Calculated properties

We ran scalar-relativistic MP2 on an isolated pair of neutral Mo and Lu atoms (lowest electronic state found, relative to the separate atoms) (remark: not checked against measurements; less sure, as one determinant describes the pair poorly) and found that its two-body interaction energy at 1.8 Å separation is 1.249 eV and its two-body interaction energy at 2 Å separation is -0.951 eV. We ran scalar-relativistic Hartree-Fock on an isolated neutral Cr–Ni atom pair (state: lowest found, energy reference: free atoms) (remark: not checked against measurements) and found that its two-body interaction energy at 1.2 Å separation is 31.51 eV, its two-body interaction energy at 1.3 Å separation is 22.10 eV, its two-body interaction energy at 1.4 Å separation is 15.85 eV, its two-body interaction energy at 1.5 Å separation is 11.52 eV, its two-body interaction energy at 1.6 Å separation is 8.530 eV and its two-body interaction energy at 1.8 Å separation is 4.647 eV. We ran scalar-relativistic ωB97M-V on an isolated neutral Cr–Mn atom pair (state: lowest found, energy reference: free atoms) (remark: not checked against measurements) and found that its two-body interaction energy at 1.8 Å separation is 1.497 eV, its two-body interaction energy at 2 Å separation is 0.520 eV and its two-body interaction energy at 2.2 Å separation is -0.034 eV. We ran scalar-relativistic PBE0 on an isolated pair of neutral Rb and Hf atoms (lowest electronic state found, relative to the separate atoms) (remark: not checked against measurements) and found that its two-body interaction energy at 0.8 Å separation is 553.7 eV, its two-body interaction energy at 0.9 Å separation is 345.8 eV and its two-body interaction energy at 1 Å separation is 221.7 eV. When an isolated neutral I–Ir atom pair (state: lowest found, energy reference: free atoms) is calculated with scalar-relativistic ωB97M-V (remark: not checked against measurements; lacks spin-orbit coupling, which matters here), the two-body interaction energy at 1.2 Å separation is 135.7 eV, the two-body interaction energy at 1.3 Å separation is 87.39 eV, the two-body interaction energy at 1.4 Å separation is 55.27 eV, the two-body interaction energy at 1.5 Å separation is 34.46 eV, the two-body interaction energy at 1.6 Å separation is 20.91 eV and the two-body interaction energy at 1.8 Å separation is 6.341 eV. When an isolated pair of neutral Rb and Pd atoms (lowest electronic state found, relative to the separate atoms) is calculated with scalar-relativistic ωB97M-V (remark: not checked against measurements), the two-body interaction energy at 0.7 Å separation is 841.3 eV, the two-body interaction energy at 0.8 Å separation is 516.1 eV, the two-body interaction energy at 0.9 Å separation is 314.1 eV, the two-body interaction energy at 1 Å separation is 192.2 eV, the two-body interaction energy at 1.1 Å separation is 119.7 eV and the two-body interaction energy at 1.2 Å separation is 75.65 eV. We ran scalar-relativistic ωB97M-V on an isolated neutral N–Mg atom pair (state: lowest found, energy reference: free atoms) (remark: not checked against measurements) and found that its two-body interaction energy at 0.3 Å separation is 917.9 eV, its two-body interaction energy at 0.35 Å separation is 640.9 eV, its two-body interaction energy at 0.4 Å separation is 455.2 eV, its two-body interaction energy at 0.45 Å separation is 328.4 eV, its two-body interaction energy at 0.5 Å separation is 240.7 eV and its two-body interaction energy at 0.6 Å separation is 135.9 eV. We ran scalar-relativistic LDA on an isolated neutral O–V atom pair (state: lowest found, energy reference: free atoms) (remark: not checked against measurements) and found that its two-body interaction energy at 0.125 Å separation is 9180.1 eV, its two-body interaction energy at 0.15 Å separation is 6703.3 eV, its two-body interaction energy at 0.2 Å separation is 3859.9 eV, its two-body interaction energy at 0.25 Å separation is 2391.7 eV, its two-body interaction energy at 0.3 Å separation is 1578.3 eV and its two-body interaction energy at 0.35 Å separation is 1099.2 eV. When an isolated pair of neutral P and Rb atoms (lowest electronic state found, relative to the separate atoms) is calculated with scalar-relativistic PBE0 (remark: not checked against measurements), the two-body interaction energy at 1.1 Å separation is 78.71 eV, the two-body interaction energy at 1.2 Å separation is 52.24 eV, the two-body interaction energy at 1.3 Å separation is 34.54 eV, the two-body interaction energy at 1.4 Å separation is 22.86 eV, the two-body interaction energy at 1.5 Å separation is 15.18 eV and the two-body interaction energy at 1.6 Å separation is 10.15 eV. We ran scalar-relativistic r2SCAN on an isolated pair of neutral Sb and Os atoms (lowest electronic state found, relative to the separate atoms) (remark: not checked against measurements; lacks spin-orbit coupling, which matters here) and found that its two-body interaction energy at 1.8 Å separation is 5.615 eV, its two-body interaction energy at 2 Å separation is -0.447 eV and its two-body interaction energy at 2.2 Å separation is -2.457 eV. When an isolated pair of neutral B and Ga atoms (lowest electronic state found, relative to the separate atoms) is calculated with scalar-relativistic r2SCAN (remark: not checked against measurements), the two-body interaction energy at 0.8 Å separation is 66.93 eV, the two-body interaction energy at 0.9 Å separation is 42.79 eV, the two-body interaction energy at 1 Å separation is 27.83 eV, the two-body interaction energy at 1.1 Å separation is 18.04 eV, the two-body interaction energy at 1.2 Å separation is 11.24 eV and the two-body interaction energy at 1.3 Å separation is 6.442 eV. When an isolated neutral Y–Tl atom pair (state: lowest found, energy reference: free atoms) is calculated with scalar-relativistic r2SCAN (remark: not checked against measurements), the two-body interaction energy at 0.35 Å separation is 10663.3 eV, the two-body interaction energy at 0.4 Å separation is 7352.6 eV, the two-body interaction energy at 0.45 Å separation is 5154.4 eV, the two-body interaction energy at 0.5 Å separation is 3676.3 eV, the two-body interaction energy at 0.6 Å separation is 2013.4 eV and the two-body interaction energy at 0.7 Å separation is 1184.0 eV. We ran scalar-relativistic Hartree-Fock on an isolated neutral B–Pd atom pair (state: lowest found, energy reference: free atoms) (remark: not checked against measurements) and found that its two-body interaction energy at 1.5 Å separation is -0.140 eV. When an isolated pair of neutral Ne and Ge atoms (lowest electronic state found, relative to the separate atoms) is calculated with scalar-relativistic ωB97M-V (remark: not checked against measurements), the two-body interaction energy at 0.15 Å separation is 10679.3 eV, the two-body interaction energy at 0.2 Å separation is 6136.0 eV, the two-body interaction energy at 0.25 Å separation is 3931.6 eV, the two-body interaction energy at 0.3 Å separation is 2586.3 eV, the two-body interaction energy at 0.35 Å separation is 1749.0 eV and the two-body interaction energy at 0.4 Å separation is 1220.7 eV. When an isolated neutral Cr–Te atom pair (state: lowest found, energy reference: free atoms) is calculated with scalar-relativistic Hartree-Fock (remark: not checked against measurements), the two-body interaction energy at 1.3 Å separation is 51.73 eV, the two-body interaction energy at 1.4 Å separation is 34.74 eV, the two-body interaction energy at 1.5 Å separation is 23.61 eV, the two-body interaction energy at 1.6 Å separation is 16.14 eV, the two-body interaction energy at 1.8 Å separation is 7.233 eV and the two-body interaction energy at 2 Å separation is 2.624 eV. When an isolated neutral Ca–Fe atom pair (state: lowest found, energy reference: free atoms) is calculated with scalar-relativistic Hartree-Fock (remark: not checked against measurements), the two-body interaction energy at 0.5 Å separation is 997.2 eV, the two-body interaction energy at 0.6 Å separation is 537.7 eV, the two-body interaction energy at 0.7 Å separation is 293.9 eV, the two-body interaction energy at 0.8 Å separation is 171.5 eV, the two-body interaction energy at 0.9 Å separation is 106.3 eV and the two-body interaction energy at 1 Å separation is 69.60 eV. When an isolated neutral Cd–Tl atom pair (state: lowest found, energy reference: free atoms) is calculated with scalar-relativistic r2SCAN (remark: not checked against measurements; lacks spin-orbit coupling, which matters here), the two-body interaction energy at 1.2 Å separation is 142.9 eV, the two-body interaction energy at 1.3 Å separation is 93.55 eV, the two-body interaction energy at 1.4 Å separation is 61.35 eV, the two-body interaction energy at 1.5 Å separation is 40.43 eV, the two-body interaction energy at 1.6 Å separation is 26.65 eV and the two-body interaction energy at 1.8 Å separation is 11.38 eV. We ran scalar-relativistic CCSD(T) on an isolated neutral Ni–Rh atom pair (state: lowest found, energy reference: free atoms) (remark: not checked against measurements) and found that its two-body interaction energy at 0.3 Å separation is 8033.7 eV, its two-body interaction energy at 0.35 Å separation is 5396.8 eV, its two-body interaction energy at 0.4 Å separation is 3738.4 eV, its two-body interaction energy at 0.45 Å separation is 2673.9 eV, its two-body interaction energy at 0.5 Å separation is 1964.9 eV and its two-body interaction energy at 0.6 Å separation is 1031.4 eV. We ran scalar-relativistic PBE0 on an isolated neutral O–S atom pair (state: lowest found, energy reference: free atoms) (remark: not checked against measurements) and found that its two-body interaction energy at 0.1 Å separation is 9593.8 eV, its two-body interaction energy at 0.125 Å separation is 6740.5 eV, its two-body interaction energy at 0.15 Å separation is 4986.4 eV, its two-body interaction energy at 0.2 Å separation is 2988.6 eV, its two-body interaction energy at 0.25 Å separation is 1902.3 eV and its two-body interaction energy at 0.3 Å separation is 1258.7 eV. When an isolated neutral Li–As atom pair (state: lowest found, energy reference: free atoms) is calculated with scalar-relativistic LDA (remark: not checked against measurements), the two-body interaction energy at 0.35 Å separation is 571.2 eV, the two-body interaction energy at 0.4 Å separation is 416.3 eV, the two-body interaction energy at 0.45 Å separation is 310.6 eV, the two-body interaction energy at 0.5 Å separation is 234.0 eV, the two-body interaction energy at 0.6 Å separation is 134.3 eV and the two-body interaction energy at 0.7 Å separation is 78.89 eV. We ran scalar-relativistic ωB97M-V on a neutral Mg atom interacting with a second neutral Mg atom in vacuum (state: lowest found, energy reference: free atoms) (remark: not checked against measurements) and found that its two-body interaction energy at 1.4 Å separation is 12.90 eV, its two-body interaction energy at 1.5 Å separation is 10.36 eV, its two-body interaction energy at 1.6 Å separation is 8.407 eV, its two-body interaction energy at 1.8 Å separation is 5.574 eV, its two-body interaction energy at 2 Å separation is 3.465 eV and its two-body interaction energy at 2.2 Å separation is 2.096 eV. When an isolated pair of neutral Cd atoms (lowest electronic state found, relative to the separate atoms) is calculated with scalar-relativistic r2SCAN (remark: not checked against measurements), the two-body interaction energy at 2.4 Å separation is 0.798 eV, the two-body interaction energy at 2.6 Å separation is 0.287 eV, the two-body interaction energy at 2.8 Å separation is 0.056 eV and the two-body interaction energy at 3 Å separation is -0.041 eV. When an isolated neutral Na–I atom pair (state: lowest found, energy reference: free atoms) is calculated with scalar-relativistic r2SCAN (remark: not checked against measurements), the two-body interaction energy at 1.8 Å separation is 3.214 eV, the two-body interaction energy at 2 Å separation is -0.289 eV and the two-body interaction energy at 2.2 Å separation is -2.121 eV. We ran scalar-relativistic Hartree-Fock on an isolated neutral Si–K atom pair (state: lowest found, energy reference: free atoms) (remark: not checked against measurements) and found that its two-body interaction energy at 0.45 Å separation is 890.5 eV, its two-body interaction energy at 0.5 Å separation is 662.9 eV, its two-body interaction energy at 0.6 Å separation is 396.9 eV, its two-body interaction energy at 0.7 Å separation is 258.9 eV, its two-body interaction energy at 0.8 Å separation is 178.9 eV and its two-body interaction energy at 0.9 Å separation is 125.8 eV. We ran scalar-relativistic Hartree-Fock on an isolated neutral Ne–S atom pair (state: lowest found, energy reference: free atoms) (remark: not checked against measurements) and found that its two-body interaction energy at 0.1 Å separation is 11841.9 eV, its two-body interaction energy at 0.125 Å separation is 8317.9 eV, its two-body interaction energy at 0.15 Å separation is 6143.0 eV, its two-body interaction energy at 0.2 Å separation is 3639.2 eV, its two-body interaction energy at 0.25 Å separation is 2294.3 eV and its two-body interaction energy at 0.3 Å separation is 1521.3 eV. When an isolated pair of neutral Ni and La atoms (lowest electronic state found, relative to the separate atoms) is calculated with scalar-relativistic PBE0 (remark: not checked against measurements), the two-body interaction energy at 0.7 Å separation is 699.9 eV, the two-body interaction energy at 0.8 Å separation is 409.6 eV, the two-body interaction energy at 0.9 Å separation is 238.8 eV, the two-body interaction energy at 1 Å separation is 140.2 eV, the two-body interaction energy at 1.1 Å separation is 83.38 eV and the two-body interaction energy at 1.2 Å separation is 49.86 eV. We ran scalar-relativistic MP2 on an isolated neutral As–Hg atom pair (state: lowest found, energy reference: free atoms) (remark: not checked against measurements) and found that its two-body interaction energy at 0.5 Å separation is 3158.3 eV, its two-body interaction energy at 0.6 Å separation is 1665.8 eV, its two-body interaction energy at 0.7 Å separation is 949.8 eV, its two-body interaction energy at 0.8 Å separation is 574.4 eV, its two-body interaction energy at 0.9 Å separation is 356.4 eV and its two-body interaction energy at 1 Å separation is 223.2 eV. We ran scalar-relativistic r2SCAN on an isolated neutral V–Rh atom pair (state: lowest found, energy reference: free atoms) (remark: not checked against measurements) and found that its two-body interaction energy at 0.25 Å separation is 10581.0 eV, its two-body interaction energy at 0.3 Å separation is 6939.2 eV, its two-body interaction energy at 0.35 Å separation is 4643.8 eV, its two-body interaction energy at 0.4 Å separation is 3241.5 eV, its two-body interaction energy at 0.45 Å separation is 2329.3 eV and its two-body interaction energy at 0.5 Å separation is 1713.1 eV. We ran scalar-relativistic ωB97M-V on an isolated pair of neutral Na and Si atoms (lowest electronic state found, relative to the separate atoms) (remark: not checked against measurements) and found that its two-body interaction energy at 0.1 Å separation is 11451.7 eV, its two-body interaction energy at 0.125 Å separation is 8042.9 eV, its two-body interaction energy at 0.15 Å separation is 5943.5 eV, its two-body interaction energy at 0.2 Å separation is 3534.9 eV, its two-body interaction energy at 0.25 Å separation is 2234.6 eV and its two-body interaction energy at 0.3 Å separation is 1479.6 eV. When an isolated neutral Be–Tl atom pair (state: lowest found, energy reference: free atoms) is calculated with scalar-relativistic MP2 (remark: not checked against measurements; lacks spin-orbit coupling, which matters here), the two-body interaction energy at 0.7 Å separation is 199.4 eV, the two-body interaction energy at 0.8 Å separation is 122.8 eV, the two-body interaction energy at 0.9 Å separation is 77.29 eV, the two-body interaction energy at 1 Å separation is 49.91 eV, the two-body interaction energy at 1.1 Å separation is 32.95 eV and the two-body interaction energy at 1.2 Å separation is 22.07 eV. When an isolated neutral H–Cs atom pair (state: lowest found, energy reference: free atoms) is calculated with scalar-relativistic LDA (remark: not checked against measurements), the two-body interaction energy at 0.6 Å separation is 90.12 eV, the two-body interaction energy at 0.7 Å separation is 57.34 eV, the two-body interaction energy at 0.8 Å separation is 37.09 eV, the two-body interaction energy at 0.9 Å separation is 24.43 eV, the two-body interaction energy at 1 Å separation is 16.30 eV and the two-body interaction energy at 1.1 Å separation is 11.10 eV. When an isolated neutral F–Ar atom pair (state: lowest found, energy reference: free atoms) is calculated with scalar-relativistic ωB97M-V (remark: not checked against measurements), the two-body interaction energy at 2.4 Å separation is 0.012 eV.